First-principles data

Ti2TaNbRu4 (P4/mmm), 1 + 1 superlattice by PBE → formation energy -0.51 eV per atom
paraelectric ISSb by PET-OMat-S+D3(BJ) (machine-learned potential) → formation energy -0.55 eV per atom; vs expt.: ISSb (phase not stated): formation enthalpy = -25.4 kcal/mol, or -0.367 eV/atom (vapour pressure measurement)
Fe$_{4}$PdPtNi$_{2}$ intermetallic (P4/mmm), 1:1 superlattice by PET-OMat-S (machine-learned potential) → formation energy -0.11 eV per atom
ordered In$_{0.5}$Ga$_{0.25}$Al$_{0.25}$Sb$_{0.5}$As$_{0.5}$ (P-4m2), 4:4 superlattice by r2SCAN → formation energy -0.31 eV per atom
cadmium fluoride CdF$_{2}$, ultrathin sheet by PET-MAD-S 1.6+D3(BJ) (machine-learned potential) → formation energy -2.33 eV per atom
beryllium iron cobalt silicide BeFeCoSi (F-43m) by SevenNet-0 (machine-learned potential) → formation energy -0.52 eV per atom
ordered NaMgSb$_{0.5}$As$_{0.5}$ (Pccm), 2:2 superlattice by PBEsol → formation energy -0.56 eV per atom
barium silver arsenide BaAgAs (P6$_{3}$/mmc) by PET-MAD-S 1.6 (machine-learned potential) → formation energy -0.96 eV per atom
barium nickel palladium arsenide BaNiPdAs$_{2}$ (P2$_{1}$/m), 1:1 superlattice by PET-OMat-S (machine-learned potential) → formation energy -0.68 eV per atom
AsCCsLuSc (P4mm), 1:1 superlattice by RPBE (remark: doubtful: it includes the strain energy of another functional's geometry) → formation energy -0.46 eV per atom
ordered Sn$_{0.5}$Ge$_{0.5}$Se$_{0.5}$S$_{0.5}$ (Cm), 4:4 superlattice by PET-OMAD-S (machine-learned potential) → formation energy -0.34 eV per atom
RuRhNi2 (P3m1) by PBE (remark: doubtful: it includes the strain energy of another functional's geometry) → formation energy 0.12 eV per atom